Computed values

LaPdCu2 (No. 62)
functional: r²SCAN+rVV10
E_form: -0.36 eV atom⁻¹

Mn2Rh3O7(OH) (Cm)
functional: r²SCAN
E_form: -1.33 eV atom⁻¹

Co2In2Si3 (No. 143)
functional: r²SCAN
E_form: -0.23 eV atom⁻¹

MoReOs8 (No. 38)
functional: r²SCAN
E_form: -0.04 eV atom⁻¹

PNTe (No. 2)
functional: r²SCAN+rVV10
E_form: -0.15 eV atom⁻¹

CoMn2S3 (No. 5)
functional: r²SCAN+rVV10
E_form: -0.88 eV atom⁻¹

LiY (No. 194)
functional: r²SCAN
E_form: 0.17 eV atom⁻¹

Zn3Al2Si3P8 (No. 217)
functional: LAK
E_form: -0.46 eV atom⁻¹

SrCaGe2O6 (No. 31)
functional: r²SCANh
E_form: -2.45 eV atom⁻¹

beryllium fluoride (No. 230)
functional: r²SCAN0
E_form: -3.60 eV atom⁻¹
experiment: BeF2 (phase not stated): formation enthalpy = -1027 kJ/mol (298 K)

SrAg3GaSe4 (No. 43)
functional: r²SCAN
E_form: -0.78 eV atom⁻¹

Fe3GaVO8 (No. 8)
functional: r²SCAN+U
E_form: -1.94 eV atom⁻¹